First-principles data

PET-MAD-S 1.6 (machine-learned potential) run on tetragonal CsNa2PO4 (space group I-42m) (remark: without LO-TO splitting) finished: highest zone-center phonon frequency = 966 cm-1
DFT (PBEsol) run on trigonal ordered CuGa0.5In0.5O2 (space group P-3m1) (remark: without LO-TO splitting) finished: highest zone-center phonon frequency = 724 cm-1